Simulation summary

Task: estimate the transition-state theory with Eckart tunneling on ωB97M-V//ωB97X-D3(BJ) (ωB97X-V for some structures) result for the gas-phase reaction Ru(C6H6) + C6H5OH → RuH(OC6H5)(C6H6) (second reactant: a molecular model of a phenolic hydroxyl; surface modeled: an oxidised carbon mask, or a resist) (remark: not checked against measurements; another of the model's groups binds in the highest saddle, which may lie too low; needs a change of spin, so may be far slower; overstated, as the saddle lies below the reactants).
Answer: log10 of the high-pressure-limit rate constant (cm³ molecule⁻¹ s⁻¹) for the singlet pathway at 100 °C -10.4, log10 of the high-pressure-limit rate constant (cm³ molecule⁻¹ s⁻¹) for the singlet pathway at 200 °C -11.5, log10 of the high-pressure-limit rate constant (cm³ molecule⁻¹ s⁻¹) for the singlet pathway at 300 °C -12.3 and log10 of the high-pressure-limit rate constant (cm³ molecule⁻¹ s⁻¹) for the singlet pathway at 400 °C -12.7

Task: estimate the transition-state theory with Eckart tunneling on PBE0-D3(BJ)//ωB97X-D3(BJ) result for the gas-phase reaction HN(CH3)2 + SiCl(OSiH3)3 → HCl + Si(OSiH3)3(N(CH3)2) (second reactant: a molecular model of a chloride; surface modeled: silica) (remark: not checked against measurements; overstated, as the saddle lies below the reactants).
Answer: log10 k at 100 °C (high-pressure limit, k in cm³ molecule⁻¹ s⁻¹) -18.3, log10 k at 200 °C (high-pressure limit, k in cm³ molecule⁻¹ s⁻¹) -18.0, log10 k at 300 °C (high-pressure limit, k in cm³ molecule⁻¹ s⁻¹) -17.8 and log10 k at 400 °C (high-pressure limit, k in cm³ molecule⁻¹ s⁻¹) -17.5